[r2SCAN] FeTaSe4, sheet, +2.4% uniaxial strain along a shortest lattice vector: vacuum work function = 5.08 eV
[PBEsol] HfSn3Se8, sheet, -1% biaxial strain in its plane: vacuum work function = 5.71 eV
[PBE+rVV10L] ZrSnSe4, sheet: vacuum work function = 5.89 eV
[HSEsol] KGaSSe, sheet (remark: doubtful: this k-mesh is coarse for a metal): vacuum work function = 6.09 eV
[PBEsol] V3S2Se4, sheet (remark: doubtful): vacuum work function = 5.00 eV
[r2SCAN] VSnSe4, sheet: vacuum work function = 5.75 eV
[PBEsol] Mn2VSbS5, sheet (remark: doubtful): vacuum work function = 5.35 eV
[PBE] NbWTe4, sheet, +3% biaxial strain in its plane: vacuum work function = 4.97 eV
[AM05] GeBiSbSe4, sheet (remark: doubtful): vacuum work function = 5.57 eV
[PBEsol] TiPBr, sheet, -3% uniaxial strain in its plane, at right angles to a shortest lattice vector: vacuum work function = 5.48 eV
[LDA] vanadium(IV) telluride, sheet, +3% biaxial strain in its plane: vacuum work function = 4.92 eV
[PBE] copper monoxide, sheet: vacuum work function = 4.98 eV